{"formula": "Al-terminated NiAl(100) slab with adsorbed cyclo[CH(CH2CH3)CH2CH2CH2CH2]", "xc": "detailed balance with unit sticking on optB88-vdW//rev-vdW-DF2", "remark": "the same calculation in rev-vdW-DF2 missed its lab check on binding energies", "log10 of the desorption rate constant in s⁻¹ (200 °C)": 9.8, "log10 of the desorption rate constant in s⁻¹ (300 °C)": 10.9, "log10 of the desorption rate constant in s⁻¹ (400 °C)": 11.7}
{"formula": "Al(C2H5)2I* on Al-terminated θ-CuAl2(001)", "xc": "detailed balance with unit sticking on optB88-vdW//rev-vdW-DF2", "remark": "the same calculation in rev-vdW-DF2 missed its lab check on binding energies", "log10 of the desorption rate constant in s⁻¹ (200 °C)": 0.5}